[DFT (r2SCAN)] CaZn3S4 (space group Amm2): average volume per atom = 22 A^3/atom
[r2SCAN+D3(BJ)] AlGaTe3 (space group P21/m): heat of formation = -0.4 eV per atom
[MS2] ScGaAu2O6 (space group P2/m) (remark: doubtful: it includes the strain energy of another functional's geometry): mixing energy relative to ScAuO3 and GaAuO3 in the Cmmm structure = 11.06 meV atom⁻¹
[HISS+SOC] Cu2CdSnSTe3 (space group Cm), at 0.5 GPa: calculated band gap Eg = 1.1 eV
[AM05] YCu3B2 (space group P6/mmm): electronic density of states near the Fermi level (within about 0.2 eV) = 0.537 states/eV per atom
[DFT (PBEsol)] Al4NSb3 (space group I-42m), +4.5% uniaxial strain along [110], other dimensions held: lowest optical phonon frequency at Γ (imaginary shown as negative) = 78.98 cm-1
[BEEF-vdW] Cs2AgAuTe2 (space group P-6m2), +1% [0001] uniaxial strain: average volume per atom = 40 A^3/atom
[DFT (r2SCAN)] Rb4IBr3F4 (space group Amm2): electron band mass = 1.27 m0
[DFT (LDA)] Cd7Se6Te (space group R3m) (remark: doubtful: it includes the strain energy of another functional's geometry): heat of formation = -0.5 eV per atom
[MACE-MPA-0 (machine-learned potential)] HfSn2GeO8 (space group P2/m): average volume per atom = 12 A^3/atom
[DFT (PBEsol)] Gd2Si2O7 (space group C2/m), +1.5% (100) biaxial strain, out-of-plane dimension fixed: average nearest-neighbor distance ⟨dNN⟩ = 1.765 Å, shortest bond length from O to its first coordination sphere = 1.642 Å, distance from O to its farthest first-shell neighbor = 1.649 Å
[GW (G₀W₀@r2SCAN)] Sr2ZnO3 (space group Pnma): calculated band gap Eg = 4.5 eV
[r2SCAN+rVV10] SnGeSi2O8 (space group C2/m): average volume per atom = 9 A^3/atom
[DFT (LDA)] full-Heusler Co2FeSi: lowest optical phonon frequency at Γ (imaginary shown as negative) = 196.9 cm-1
[DFT (PBEsol)] Pb2HgS2Se (space group P-3m1): hole effective mass (harmonic mean over directions) = 0.478 m0
[DFT (r2SCAN)] CdGeTeO6 (space group P312): electron band mass = 0.29 m0
[PET-MAD-S 1.6 (machine-learned potential)] Ru3PdAl4 (space group Pmmm) (remark: without LO-TO splitting): ω_max(Γ) = 363 cm-1
[HSE06+BSE] RbAgGaF5 (space group Pmmm): exciton binding energy (lowest direct state) = 2.683 eV
[PBEsol+D3] K2I3Cl (space group P-1) (remark: doubtful): electron band mass = 0.59 m0
[HSE12s] HgBe4SSe4 (space group R3m): average volume per atom = 19 A^3/atom
[DFT (r2SCAN)] Cs3Rb3Au2Br4 (space group C2/m): static dielectric constant ε0 = 5
[DFT (r2SCAN)] GdKO2 (space group R-3m) (remark: without LO-TO splitting): ω_max(Γ) = 502 cm-1
[DFT (r2SCAN)] Al5Si (space group P-62m): basal-plane resistivity due to electron-phonon scattering at 300 K = 5.358 μΩ cm, phonon resistivity ρph parallel to c at T = 300 K = 4.913 μΩ cm, λe-ph = 0.701, conduction-electron mean free path at 300 K = 10.92 nm
[hybrid DFT (HSE06)] SrZrRh2 (space group P4/mmm) (remark: without LO-TO splitting): ω_max(Γ) = 216 cm-1